- Bi2Ti2O7 (C2/m), (110) surface, 11.2 Å film: r²SCAN+D3(BJ) ionization potential 6.3 eV
- Pb4 S5 Sn1 (100) surface (I4/m, #87), film 13.9 angstroms in thickness: DFT (LDA) ionization potential 4.5 eV
- Ge1 O4 Ti1, (100) thin film, approximately 9 Å thick, indexed in the ordered unit cell, with Hf on the outermost Ti sites: DFT-HSE06 ionization potential 7.4 eV
- BaTiS4 (C2/c), (001) surface, 5.6 Å film: HISS ionization potential 6.1 eV
- O3 Sn1 Zr1 (R3̄, #148), free-standing 2D crystal, 3 layers thick: DFT-r2SCAN ionization potential 5.1 eV
- strontium zirconium selenide (SrZrSe₃) (Pnma, #62), (010) surface, film 5.9 angstroms in thickness: DFT-PBEsol ionization potential 5.7 eV
- Pb2 S1 Sn1 Te2 (112̄0) surface (P3m1, #156), film 8.8 angstroms in thickness: r²SCAN+rVV10+SOC ionization potential 4.7 eV
- NaCd4As3 (R-3m), (11-20) surface, 8.9 Å film: SOGGA ionization potential 4.3 eV
- F6 Mn1 Ni1 (112̄0) surface (R3̄, #148), film 4.9 angstroms in thickness: r²SCAN+rVV10 ionization potential 8.3 eV
- Ba2 Hg1 Sb2 (100) surface (Cmc2₁, #36), film 9.7 angstroms in thickness: HSEsol ionization potential 4.0 eV
- Rb1 Sb1 Te2 (112̄0) surface (R3m, #160), film 8.9 angstroms in thickness: DFT-HSE06 ionization potential 4.4 eV
- cesium hexafluoroplatinate(IV) (Cs₂PtF₆) (P3̄m1, #164), (112̄0) surface, film 6.2 angstroms in thickness: HSE03 ionization potential 7.0 eV
- S7 Se3 Sn3 Zr2 (Cm, #8), free-standing 2D crystal, 2 layers thick: HSE06+D3 ionization potential 6.8 eV
- Ag1 Sn1 Te3 Y1 (001) surface (P2₁/m, #11), film 9.4 angstroms in thickness: DFT (LDA) ionization potential 5.5 eV
- silicon monosulfide (SiS) (Cmc2₁, #36), free-standing 2D crystal, 2 layers thick: HSE06+D3 ionization potential 5.4 eV
- Mg1 Se1 Te3 Zn3 (010) surface (Cm, #8), film 8.5 angstroms in thickness: DFT-HSE06 ionization potential 6.0 eV
- Ba3GeO (Pnma), (100) surface, 15.1 Å film: r²SCAN+rVV10 ionization potential 1.8 eV
- NaLaTiO4 (P4/nmm), (100) surface, 3.7 Å film: r²SCAN+D3(BJ) ionization potential 5.9 eV
- Cd3ZnS3Te (Cm), (010) surface, 4.1 Å film: EV93 ionization potential 5.6 eV
- WAlN2 (P3m1), (11-20) surface, 4.5 Å film: MS-PBEl ionization potential 3.4 eV
- As2 Au2 Ba1 Ca1 (112̄0) surface (P3̄m1, #164), film 8.9 angstroms in thickness: HSEsol+SOC ionization potential 3.5 eV
- Hg1 Li1 Te2 Tl1 (110) surface (C2/m, #12), film 8.6 angstroms in thickness: N12 ionization potential 4.5 eV
- ScInGa2N4 (C2/m), (010) surface, 7.8 Å film: TASK ionization potential 4.2 eV
- Bi1 Ca1 Cu1 (110) surface (F4̄3m, #216), film 4.7 angstroms in thickness: DFT-r2SCAN ionization potential 2.9 eV
- In3 P2 Sb1 (110) surface (Cmc2₁, #36), film 12.7 angstroms in thickness: DFT-HSE06 ionization potential 5.4 eV
- WMo2S6 (Cm), sheet, 2 layers: mBEEF (remark: doubtful) ionization potential 5.9 eV
- Cr1 O6 Pd2, free-standing 2D crystal: HSEsol ionization potential 9.1 eV
- Al1 Co1 La2 O6 (112̄0) surface (R3̄, #148), film 8.0 angstroms in thickness: DFT-PBEsol ionization potential 5.0 eV
- CsSbF4 (C2), (100) surface, 7.5 Å film: DFT-HSE06 ionization potential 7.5 eV
- Ag1 Br3 Mn1 (110) surface (C2/m, #12), film 11.5 angstroms in thickness: HISS ionization potential 8.0 eV
- Al2 Ga3 P5 (010) surface (Imm2, #44), film 9.6 angstroms in thickness: DFT-HSE06 ionization potential 6.1 eV
- Cs2AgVS4 (Fddd), (010) surface, 13.9 Å film: HISS ionization potential 5.3 eV